| compound | space group | functional | mixing enthalpy with respect to F-43m CdS and F-43m CdTe [meV per atom] |
|---|---|---|---|
| Cd4Te3S | P-43m | LDA | 26.72 |